First-principles data

HfO2 (Pca21), vacancy of Hf, net spin 1 μB at charge -3 and 0 μB at charge -4, in a metastable form at charge -4
functional: r²SCAN + one-dimensional multiphonon theory with HSE06 coupling
remark: one charge is never the lowest (negative U); from an extrapolated curve; other routes probably dominate; such values missed their lab check badly, and real capture can be far faster
direct multiphonon-emission cross section for valence-band hole capture at room temperature, q = -4: 3.8e-15 cm²

wurtzite gallium(III) nitride, Co_i defect, overall spin moment 3 μB when the defect charge is +2, 2 μB when it is +1
functional: r²SCAN + one-dimensional multiphonon theory with HSE06 coupling
remark: other routes probably dominate; such values missed their lab check badly, and real capture can be far faster
direct non-radiative multiphonon capture cross-section for electrons at room temperature, defect initially in charge state +2: 3.6e-21 cm²

beta-silicon nitride, As_N defect, 3-fold Si-coordinated N site, mean distance 1.74 Å, total magnetic moment 1 μB for q = -1 and 0 μB for q = -2, metastable configuration for q = -1
functional: HSE06 + one-dimensional multiphonon theory
remark: one charge is never the lowest (negative U); depends on where the coupling is taken; such values missed their lab check badly, and real capture can be far faster
direct non-radiative multiphonon capture cross-section for electrons at room temperature, defect initially in charge state -1: 1e-19 cm²
direct non-radiative multiphonon capture cross-section for electrons at 150 K, defect initially in charge state -1: 4.5e-21 cm²
direct non-radiative multiphonon capture cross-section for electrons at 450 K, defect initially in charge state -1: 7.6e-19 cm²
electron capture coefficient C_n at room temperature by direct multiphonon capture, initial charge state -1: 1.4e-12 cm³/s
activation energy of the electron capture cross-section near 300 K, charge state -1: 0.13 eV